Within DFT-r2SCAN, Ga on As's site near the interface of HfO2 on GaAs(110) (3.1 Å into the GaAs from interface 1, the upper (110) face of GaAs against HfO2, at a site bonded to 4 Ga) (remark: one site in one model; a metastable level in HSE06; the same calculation in HSE06 missed its lab check) is found to have a thermodynamic charge transition level ε(0/-1) referenced to the GaAs valence band maximum of 0.50 eV and a thermodynamic charge transition level ε(-1/-2) referenced to the GaAs valence band maximum of 0.37 eV. Within HISS, a near-interface As vacancy at Al2O3 on As-terminated GaAs(001) (interface 1 (Al2O3 on the upper As-terminated GaAs(001) face), 0.7 Å into the GaAs) (remark: one site in one model; includes a wider rearrangement of the stack; the defect moves or rebonds away from this site; the same calculation in HSE06 missed its lab check) is found to have a thermodynamic charge transition level ε(0/-1) referenced to the GaAs valence band maximum of 0.53 eV.